Calculated properties

We ran RPBE//rev-vdW-DF2 on the H-transfer step from adsorbed CH3CH2CH to the Ir(100) surface, CH3CH2CH* → CH3CH2C* + H* (remark: not checked against measurements) and found that its reaction energy E_rxn, non-interacting separate adsorbates is -0.71 eV.
We ran rev-vdW-DF2 on the dissociation of adsorbed O3 into adsorbed O2 and O on O-precovered Rh(211) (7.5 O atoms per nm²) (1.07 nm² cell) (remark: not checked against measurements; a stray imaginary mode, so a lower structure may lie near; an adsorbed state may be short-lived; it may split as it lands) and found that its reaction energy E_rxn, non-interacting separate adsorbates is -1.88 eV.
When the reaction HfH(cyclo[CCHCHCHCH])CpCl* → Hf(cyclo[CCHCHCHCH])CpCl* + H* on Hf/N-terminated HfN(100) is calculated with rev-vdW-DF2 (remark: this method puts whole depositions too far uphill), the reaction energy E_rxn, non-interacting separate adsorbates is 0.47 eV.
We ran rev-vdW-DF2 on AlH2I* → AlHI* + H* on the Al-terminated NiAl(100) surface (remark: this method puts whole depositions too far uphill) and found that its reaction energy E_rxn, non-interacting separate adsorbates is -0.07 eV.